Simulation summary

[r2SCAN] Ag2RuF6 in P42/mnm: mean local plus induced spin moment per Ru atom = 2 Bohr magnetons
[r2SCAN] Cu3 Hf1 Ti1 in #129: real part of the dielectric function at 633 nm = 0.46, Im(ε) at 633 nm = 26
[r2SCAN] D019 MoRh3 in #194: absorptive part of the interband relative permittivity at 0.5 eV = 69, absorptive part of the interband relative permittivity at 0.75 eV = 60, absorptive part of the interband relative permittivity at 1 eV = 47, absorptive part of the interband relative permittivity at 1.25 eV = 47, absorptive part of the interband relative permittivity at 1.5 eV = 54, absorptive part of the interband relative permittivity at 2 eV = 57
[r2SCAN shifted to the HSE06 gap] Nd1 O8 Se2 Tl1 in #12: real part of the refractive index for E ∥ b at 589 nm = 1.72, index of refraction at 589 nm approximately perpendicular to the bc-plane = 1.72, n(589 nm) at 7° from c = 1.77